Calculated properties

With r2SCAN, we obtain for an In atom (bonded to 5 O; 3.44 Å from the defect) at interstitial H (charge -1; as H on metal; nearest metals Ga at 1.6 Å, Zn at 1.9 Å, Zn at 3.1 Å, In at 3.2 Å and In at 3.3 Å) in amorphous In-Ga-Zn-O (In:Ga:Zn = 2:1:3) (remark: not checked against measurements; a learned potential made the glass; usually not the lowest form at this charge; includes a lasting rearrangement of the glass; without the cell's charged background, about 0.2 eV higher per unit of positive charge; with the core hole its sign may differ) an initial-state chemical shift of the In 1s binding energy from its mean in the defect-free film of -0.20 eV and an initial-state In 1s core-level binding energy shift relative to the same atom in the defect-free structure of -0.10 eV. With HSE06, we obtain for Ge on Al's site next to Hf on Al's site in wurtzite AlN (space group P63mc) (charge -1, spin 1/2, about Cs symmetry, nucleus: N with 3 Al at 1.86 to 1.89 Å and 1 Hf at 2.11 Å, 2.11 Å from the atom with the most spin, mean of 2 alike) a smallest-magnitude principal value of the ¹⁴N hyperfine tensor of 0.03 MHz, a ¹⁴N HFC principal value A_ii (second largest in magnitude) of 0.32 MHz, a largest-magnitude principal component of the nitrogen-14 hyperfine interaction of 4.56 MHz and a core-polarization contribution to the ¹⁴N isotropic hyperfine coupling constant of -0.91 MHz. Calculations on the aqueous-phase reaction of NH₂O⁻ with the hydrogen-terminated Si10 cage that cleaves the SiH₂-Si bond at an edge site representing the (100) surface (3 extra explicit H2O, [etchant] = 1 M, associative pathway) with ωB97M-V/SMD//B3LYP-D4 (remark: this method missed its lab check) yield a Δ‡G at 25 °C (greatest increase from the reactants or any preceding local minimum) of 49.9 kJ mol⁻¹, a log10 of the per-bond transition state theory rate in s⁻¹ at 25 °C in 1 M etchant of 4.1 and a log_10 of the per-bond second-order Eyring rate constant (M⁻¹ s⁻¹) at 25 °C in the dilute limit of 4.1. Calculations on gaseous Ti(iPr)Cl3 (name: trichloro(isopropyl)titanium) with G0W0@ωB97X-D3(BJ)//ωB97X-D3(BJ) (remark: not checked against measurements) yield a vertical ionization energy from occupied level 1 (counted from the HOMO, degenerate levels as one) of 9.9 eV, a vertical ionization energy from occupied level 2 (counted from the HOMO, degenerate levels as one) of 11.5 eV, a vertical ionization energy from occupied level 3 (counted from the HOMO, degenerate levels as one) of 11.9 eV, a vertical ionization energy from occupied level 4 (counted from the HOMO, degenerate levels as one) of 12.5 eV, a vertical ionization energy from occupied level 5 (counted from the HOMO, degenerate levels as one) of 12.9 eV and a vertical ionization energy from occupied level 6 (counted from the HOMO, degenerate levels as one) of 13.0 eV.